When Ga<sub>4</sub>Pd<sub>4</sub>ZrSr (P4mm) (biaxially strained by -3% in the (001) plane) is calculated with PBEsol, the calculated band gap is 0.0 eV.
When TiWO<sub>4</sub> (P-42<sub>1</sub>m) (biaxially strained by +4.5% in the (001) plane) is calculated with PBEsol, the calculated band gap is 0.0 eV.
When a freestanding sheet of ordered In<sub>0.75</sub>Ga<sub>0.25</sub>Te<sub>0.5</sub>Se<sub>0.5</sub> (uniaxial strain of +2% in the sheet plane, transverse to the shortest primitive vector, no Poisson relaxation) is calculated with HSE06, the calculated band gap is 2.0 eV.
When WTiLi<sub>2</sub>O<sub>6</sub> (R3) is calculated with mBJ, the calculated band gap is 3.9 eV.